formula & case & method & remark & Arrhenius activation energy of desorption of the gaseous product (250 °C) [eV] & log10 of the rate constant of desorption of the gaseous product in s⁻¹ (250 °C) \\
\hline
a-SiO2 (4.1 OH/nm²) & reaction O-H* + MoCl5 → O-MoCl4* + HCl, 1.45 nm² supercell, gas pressure 10 Pa & transition-state theory on rev-vdW-DF2//r2SCAN+rVV10 & not checked against measurements; one patch of a glass that a learned potential made; the slab has a lower form & 0.23 & 12.4 \\